Simulation summary

## BaRh2GaAs (I4mm), (100)-oriented surface, 4.2 Å thin film
DFT (r2SCAN) results
workfunction: 4.44 eV